Calculated properties

| Formula | System | Method | Guest-induced pore widening (mean lateral shift of the nearest atoms away from the guest) [Å] | Largest shift in position of a sheet atom [Å] | Membrane deformation energy [eV] | Total spin magnetic moment [Bohr magnetons] |
|---|---|---|---|---|---|---|
| one N2 molecule on free-standing graphene with a divacancy whose 4 rim atoms are replaced by O | at the top of the permeation barrier | r2SCAN+rVV10 | 0.12 | 0.90 | 2.30 | 0.00 |